Calculated properties

Compound  Case  Theory  Remark  Transition level above valence band of 4H-SiC (+2/+1) [eV]
P on Si's site with added H near the interface of nitrided SiO2 on the polar faces of 4H-SiC  5.8 Å into the 4H-SiC from interface 1, the Si face, (0001), of 4H-SiC against nitrided SiO2  HSE06  one site in one model; a metastable level; the passivant doesn't stay bonded at the defect; this method missed its lab check  1.62